{"formula": "Si: the Si(001) surface with 2 O and 4 H added, and 2 Si removed, structure f72c35", "xc": "PBEsol", "ΔE vs. initial structure [eV]": 0.44}